Formula  Symmetry  Method  Remark  Alloy formation enthalpy from the P21 parent compounds HfSiO4 and GeSiO4 [meV/atom]
Hf3GeSi4O16  P1  MACE-MPA-0 (machine-learned potential)  doubtful: the cell and its end members may not have kept one structure  -14.07